First-principles data

Al3Ti [I4/mmm], Mg on Al's site, the 4d Al site, D022 structure / r2SCAN meta-GGA / defect relaxation volume (256-site supercell): 5.7 Å3 / separation between the defect atom and its nearest Al neighbour: 2.74 angstrom / Bader charge on the Mg point-defect atom: 1.51 e
ligand dissociation AlH(N(CH₃)₃)* → AlH* + N(CH₃)₃* on the Al/Ir-terminated (110) facet of IrAl / harmonic transition-state theory on rev-vdW-DF2 (remark: this method missed its lab check on barriers; the saddle has no imaginary mode on a rigid slab) / log10 kb (s⁻¹ per site, unit coverages) at 300 °C: 7.4
SiO + F⁻ channel of DEA to gaseous SiOF / B2GP-PLYP-D3(BJ)//ωB97X-D3(BJ) (remark: not checked against measurements) / thermochemical threshold Eth(0 K): 0.22 eV
amorphous Ga-Zn oxide (Ga:Zn = 1:5), Zn atom (neighbours O at 1.97, 2.03 and 2.30 Å; H at 1.56 Å; nearest metal Zn at 2.70 Å; 1.56 Å from the defect) at interstitial H (charge -1; as H on metal; nearest metals Zn at 1.6 Å, Zn at 2.7 Å, Zn at 2.8 Å, Zn at 3.0 Å and Zn at 3.2 Å) / HSE06 on r2SCAN geometries (remark: such values missed their lab check; a learned potential made the glass; usually not the lowest form at this charge; includes a lasting rearrangement of the glass) / ⁶⁷Zn C_Q: -35.5 MHz / asymmetry parameter of the nuclear quadrupole interaction: 0.76